DFT results

alpha-trigermanium tetranitride, S_N (site 3 of 4), on 1 of 16 sublattice sites | r2SCAN meta-GGA | unit-cell edge length a: 8.266 angstrom | cell length c: 6.020 angstrom | doped-site bond distance d_avg, averaged over the 3 nearest neighbours: 2.344 angstrom | relative change in mean atomic volume: 2.951 %
zinc-blende InP (F-43m) | GGA-PBEsol | unit-cell edge length a: 5.881 angstrom | theoretical density: 4.761 g cm⁻³ | average nearest-neighbor distance: 2.546 angstrom | mean nearest-neighbour (NN) distance of indium for a coordination number of 4: 2.546 angstrom [expt.: a = 5.87 Å (300 K), density 4.79 g/cm³ (cubic)]